Simulation summary

Measurements on undoped SnS2 (hexagonal, P-3m1) find a band gap of 2.3 eV.
Q: What does r²SCAN+rVV10 give for the point defect Ni<sub>Sn</sub> in 2H-tin disulfide (1 in 9)?
A: The calculated largest spacing between adjacent energy levels near the Fermi level is 1.002 eV and the calculated HOMO-LUMO energy gap ΔE<sub>HL</sub> is 1.002 eV.

Task: estimate the DFT (r2SCAN) result for the neutral point defect V<sub>O</sub> (next to 1 Ni and 2 Te) in NiTeO<sub>4</sub> in Imma, #74 (24-atom cell) (remark: not the ground state).
Answer: calculated largest spacing between adjacent energy levels near the Fermi level 1.362 eV and calculated HOMO-LUMO energy gap ΔE<sub>HL</sub> 1.362 eV

Q: What does hybrid DFT (HSE06) give for MgSiPAs in I212121?
A: The calculated largest spacing between adjacent energy levels near the Fermi level is 1.911 eV and the calculated HOMO-LUMO energy gap ΔE<sub>HL</sub> is 1.911 eV.

Task: estimate the DFT-PBEsol result for the point defect N<sub>O</sub> (2-fold site) in indium titanate in Cmcm, #63 (1 in 30).
Answer: calculated largest spacing between adjacent energy levels near the Fermi level 1.705 eV and calculated HOMO-LUMO energy gap ΔE<sub>HL</sub> 0.342 eV